[r2SCAN+rVV10] bare InP(110), etch step *InF + HF(g) → *InF-F + H (on 1 P), where F is shared with In (HF splitting its H-F bond; once the site has reacted with 1 HF), 1.47 nm² cell: length of the newly formed In-F bond in the product = 2.32 Å
[r2SCAN on r2SCAN+rVV10 geometries] pristine p(2×2)-reconstructed Ge(100) with buckled dimers, intact adsorbed Sn(NMe2)4, coverage 0.78 per nm² (remark: at best metastable, as a reacted form is lower): vacuum level with the adsorbate relative to that of the adsorbate-free surface = -1.34 eV
[DFT-r2SCAN] a-InGaO (In:Ga = 3:1), O atom (bonded to 4 In at 2.06 to 2.24 Å), defect-free, quenched sample 7 (remark: such values missed their lab check; a learned potential made the glass): ¹⁷O NMR quadrupolar coupling parameter C_Q = -2.10 MHz, ηQ = 0.53
[PBEsol on HSE06 geometries] c-Si, chromium–zinc complex (Crᵢ–Zn_{Si}), charge -1, spin 5/2, about C3v symmetry, nucleus: Zn with 4 Si at 2.28 to 2.45 Å and 1 Cr at 2.48 Å, part of the defect, 2.48 Å from the atom with the most spin (remark: the isotropic part lacks core polarization): isotropic part of the zinc-67 hyperfine coupling = 0.84 MHz, ⁶⁷Zn anisotropic hyperfine constant b (A∥ = a + 2b) = -0.11 MHz